First-principles data

OH-terminated m-HfO₂(1̄11) (terminal OH: 2.3 nm⁻², bridging OH: 2.3 nm⁻²), N atom (in C16H40N4Ta; bonded to C and Ta) of reacted Ta(NtBu)(NEt2)3 (turned into C16H40N4Ta (with H from the slab, on O)), coverage = 0.57/nm2 by r2SCAN ΔSCF on r2SCAN+rVV10 geometries (remark: not checked against measurements; other products may be lower) → core-level N 1s binding-energy shift (relative to N bonded to C and Ta in gaseous Ta(NtBu)(NEt2)3) -0.21 eV, initial-state part of the N 1s shift (relative to N bonded to C and Ta in gaseous Ta(NtBu)(NEt2)3) 0.59 eV, final-state (screening) part of the N 1s shift (relative to N bonded to C and Ta in gaseous Ta(NtBu)(NEt2)3) -0.80 eV
wurtzite AlN (P6₃mc, No. 186), complex formed by Si on the Al site and Sc on the Al site (Si_Al–Sc_Al), charge +1, atom: N with 1 Si at 1.75 Å, 2 Al at 1.91 to 1.93 Å and 1 Sc at 2.09 Å, 1.7 Å from the defect by HSE06 ΔSCF on r2SCAN geometries (remark: such values missed their lab check) → core-level N 1s binding-energy shift (relative to the perfect crystal) 0.85 eV
α-cristobalite SiO2(101) with 4.9 single silanols per nm², N atom (in C9H17N2O3Zr; bonded to 2 C and Zr; accepting an H bond from O; one of 2 alike) of the adsorbed product of the step O-Zr(C5H5)(NMe2)2* + O3 → O-Zr(C5H5)(NMe2)(NMeCH2-OOOH)* (earlier: ZrCp(NMe2)3 binds at O-H and loses NMe2 as HNMe2), coverage 0.61 per nm² by PBEsol ΔSCF on r2SCAN+rVV10 geometries (remark: not checked against measurements; the product may have lower forms) → core-level N 1s binding-energy shift (relative to N bonded to 2 C and Zr in gaseous ZrCp(NMe2)3, a mean over 3 such atoms) 0.75 eV
bare Mo(110), N atom (bonded to 2 C and Zr, and to Mo of the surface; one of 3 alike) of intact adsorbed Zr(NEtMe)4, coverage 0.65 per nm² by PBEsol ΔSCF on r2SCAN+rVV10 geometries (remark: not checked against measurements) → core-level N 1s binding-energy shift (relative to N bonded to 2 C and Zr in gaseous Zr(NEtMe)4, after adding the adsorbate-free surface's work function) 0.62 eV
Ge(100)-(2×1), with one OH and one H on each dimer, and every OH on the same side of the row, N atom (in C4H13N2Si; bonded to 2 C and Si; accepting an H bond from O) of the adsorbed product of the step O-H* + SiH(NMe2)3 → O-SiH(NMe2)2* + HNMe2, coverage 0.78 per nm² by HSE06 ΔSCF on r2SCAN+rVV10 geometries (remark: not checked against measurements; the product may have lower forms) → core-level N 1s binding-energy shift (relative to N bonded to 2 C and Si in gaseous SiH(NMe2)3) -0.28 eV
(2×2)-O/Ru(0001) (0.25 ML, hcp hollow), N atom (bonded to H, and to 3 Ru of the surface) of intact adsorbed NH, coverage = 0.99/nm2 by r2SCAN ΔSCF on r2SCAN+rVV10 geometries (remark: not checked against measurements) → core-level N 1s binding-energy shift (relative to N bonded to 3 H in gaseous NH3, after adding the adsorbate-free surface's work function) -2.90 eV, initial-state part of the N 1s shift (relative to N bonded to 3 H in gaseous NH3, after adding the adsorbate-free surface's work function) 2.56 eV, final-state (screening) part of the N 1s shift (relative to N bonded to 3 H in gaseous NH3, after adding the adsorbate-free surface's work function) -5.46 eV
nitrided GeO2 on Ge(001), N atom (bonded to 3 Ge at 1.82 to 1.88 Å; 3.7 Å from the defect's centre; 0.9 Å into the amorphous GeO2 from the interface) at a Ge dangling bond (backed by three Ge) (charge 0; spin moment 1 μB; 0.9 Å into the Ge from the interface) in a stack by HSE06 ΔSCF (remark: atoms' shifts narrowly missed their lab check; one small model of the interface; the mean of any spin-split line) → core-level N 1s binding-energy shift (relative to the same atom without the defect) -0.04 eV
GaN capped with Si₃N₄ on its polar surfaces, N atom (bonded to 3 Si at 1.71 to 1.76 Å; 3.6 Å from the defect's centre; 5.3 Å into the amorphous Si3N4 from the interface at the N face (000-1) of GaN) at an N vacancy (charge -1; 3.7 Å into the amorphous Si3N4 from the interface at the Ga face (0001) of GaN) in a stack by PBEsol ΔSCF on HSE06 geometries (remark: atoms' shifts narrowly missed their lab check; one small model of the interface; includes a wider rearrangement of the stack; atoms move off their sites; a lower structure may be missing) → core-level N 1s binding-energy shift (relative to the same atom without the defect) -0.42 eV, initial-state part of the N 1s shift (relative to the same atom without the defect) -0.46 eV, final-state (screening) part of the N 1s shift (relative to the same atom without the defect) 0.04 eV
pristine TiN(100), N atom (in H3N2; bonded to H and N, and to Ti of the surface) of the adsorbed product of the step N2H4 → NHNH2* + H* (N2H4 dissociates at a bond to H), coverage = 0.86/nm2 by RPBE ΔSCF on r2SCAN+rVV10 geometries (remark: not checked against measurements; the program warned about the relaxation's electronic state; the product may have lower forms) → core-level N 1s binding-energy shift (relative to N bonded to 2 H and N in gaseous N2H4, after adding the adsorbate-free surface's work function) -5.12 eV
InGaZnO₄ (amorphous, 6.9 surface OH per nm²), N atom (bonded to H, C and Si) of intact adsorbed SiH2(NHtBu)2, coverage = 0.43/nm2 by PBEsol ΔSCF on r2SCAN+rVV10 geometries (remark: not checked against measurements; one small patch, and a learned potential made the glass; the surface is metastable, as it has a lower form; a bond of the surface opens) → core-level N 1s binding-energy shift (relative to N bonded to H, C and Si in gaseous SiH2(NHtBu)2) -1.11 eV
wurtzite GaN (P6₃mc, No. 186), complex formed by Li on the Ga site and B on the Ga site (Li_Ga–B_Ga), charge -2, atom: N with 1 B at 1.55 Å, 2 Ga at 1.93 Å and 1 Li at 2.14 Å, 1.5 Å from the defect by r2SCAN ΔSCF (remark: such values missed their lab check) → core-level N 1s binding-energy shift (relative to the perfect crystal) -1.48 eV, initial-state part of the N 1s shift (relative to the perfect crystal) -1.65 eV, final-state (screening) part of the N 1s shift (relative to the perfect crystal) 0.17 eV